Calculated properties

[r²SCAN+rVV10] (110) NiAl with 4.3 Cl nm⁻² on its terrace, etch step *NiCl + *Cl → NiCl2(g) (the Ni is an adatom, and takes Cl from the terrace), surface unit cell of 0.92 nm²: r(Ni-Cl) at the TS, bond formed = 2.85 angstrom, Ni-Cl interatomic distance at the saddle point, shorter of two bonds the reaction breaks = 3.97 angstrom, Ni–Cl distance at the saddle point, longer of two bonds broken by the reaction = 5.73 angstrom, r(Al-Cl) at the TS, bond broken = 3.88 angstrom, minimum possible magnitude of the TS imaginary frequency = 39 cm-1